Simulation summary

## TlPo in Fm-3m
GGA-PBEsol results
net moment: 0.00 μB/atom

## tetragonal KAcSn2O6 in No. 121
r²SCAN results
net moment: 0.00 μB/atom

## cubic Cs3VO4 in No. 217
r2SCAN+rVV10 results
net moment: 0.00 μB/atom

## tetragonal MgHgIn2 in No. 139
r²SCAN results
net moment: 0.00 μB/atom

## SrAuZn in Pnma
r2SCAN+rVV10 results
net moment: 0.00 μB/atom

## hexagonal ReRh in No. 187
r²SCAN results
net moment: 0.00 μB/atom

## rhombohedral Ag3AuO2 in No. 166
r²SCAN results
net moment: 0.00 μB/atom

## elpasolite K2NaInF6
HSE results
net moment: 0.00 μB/atom

## orthorhombic La3Au in No. 63
r²SCAN results
net moment: 0.00 μB/atom

## L21 LuAu2In
GGA-PBEsol results
net moment: 0.00 μB/atom

## rhombohedral RbPt2S3 in No. 166
r²SCAN results
net moment: 0.00 μB/atom

## RbCuO in Pnma
HSE results
net moment: 0.00 μB/atom

## L12 La3In in No. 221
r²SCAN results
remark: the magnetic order is undecided
net moment: 0.24 μB/atom

## tetragonal NdCuOTe in No. 129
r²SCAN results
remark: 4f moments left out
net moment: 0.00 μB/atom

## spinel Lu2CdS4
r2SCAN+rVV10 results
net moment: 0.00 μB/atom

## rhombohedral Nd4Ti3O12 in No. 148
r²SCAN results
remark: 4f moments left out
net moment: 0.00 μB/atom